amorphous InGaZnO4 (cooled at 270 K/ps), O atom (bonded to 1 In, 1 Ga and 1 Zn at 1.83 to 2.09 Å), defect-free, quenched sample 8 / HSE06 on r²SCAN geometries (remark: such values missed their lab check; a learned potential made the glass) / C_Q (e²qQ/h) of ¹⁷O 5.46 MHz